Calculated properties

- SnGeSSe3 (No. 11), sheet, 1-layer-thick film: MACE-MPA-0+D3(BJ) (machine-learned potential) ΔH_f -0.24 eV per atom
- magnesium gold arsenide (Mg4Au3As) (No. 166), Zn substitutional on Au (14-fold site), substituted fraction x = 1/12: r²SCAN near-Fermi-level density of states (DOS, window half-width ≈ 0.4 eV) 0.255 states/eV per atom